First-principles data

BLYP+D3 run on tetragonal Rb₂GeCl₄Br₂ (space group I4/mmm, #139), neutral Rb vacancy, cell size N_atoms = 36 finished: calculated widest gap near the Fermi level = 1.344 eV, calculated gap between filled and empty levels = 0.000 eV
PBEsol run on cubic PtCu₃ (space group Pm-3m, #221), Fe-for-Cu substitution, on 1 of 24 sublattice sites finished: density of states within about 0.4 eV of the Fermi level = 0.467 states/eV per atom, spin polarisation near the Fermi level = -13.13 %, net spin moment of the cell = 4.056 μB, largest spin moment on one atom = 3.133 μB
HSE06 run on triclinic Sc₁₄Hf₁₄Ir₁₉Pd₂ (space group P-1, #2), middle pair (remark: doubtful: it includes the strain energy of another functional's geometry) finished: interaction energy of the pair (negative for attraction) = 0.064 eV
WC run on orthorhombic Ta₅Ru (space group Cmmm, #65), (010) surface, 20.5 Å thick film (remark: doubtful: it includes the strain energy of another functional's geometry) finished: surface energy = 2.9 J/m2
r²SCAN run on tetragonal La₂NiAl₄Ge₂ (space group I4/mmm, #139), (101) surface, 8.3 Å thick film finished: mean distance to the nearest neighbour = 2.630 Å, distance between the film's outermost nuclei = 7.298 Å, shortest distance between two atoms = 2.350 Å
optB88-vdW run on cubic IrIn₂ (space group Fm-3m, #225), (110) surface, 6.7 Å thick film (remark: doubtful) finished: density of states within about 0.2 eV of the Fermi level = 0.500 states/eV per atom
r²SCAN run on hexagonal Tl₃SeI (space group P6₃/mmc, #194), neutral Cu interstitial, cell size N_atoms = 30 finished: largest shift of a host atom = 0.460 Å
HSE06 run on WIr₂Al, (110) film, ~10 Å thick, outermost Al replaced by Ni finished: work function = 5.0 eV
r2SCAN+SOC run on hexagonal LaPt₄Pd (space group P-6m2, #187), In-for-Pd substitution, on 1 of 6 sublattice sites finished: density of states within about 0.4 eV of the Fermi level = 0.639 states/eV per atom
PET-OMat-S (machine-learned potential) run on monoclinic Ta₅Mo (space group C2/m, #12), (100) surface, 14.7 Å thick film finished: surface energy = 2.6 J/m2
r2SCAN+rVV10 run on y-Y₂Si₂O₇, Bi-for-Si substitution (site 1 of 2), on 1 of 8 sublattice sites finished: net spin moment of the cell = 1 μB, largest spin moment on one atom = 0.240 μB
PET-OMat-S (machine-learned potential) run on monoclinic CaGa₄ (space group C2/m, #12), (010) surface, 6.1 Å thick film (remark: doubtful) finished: surface energy = 0.7 J/m2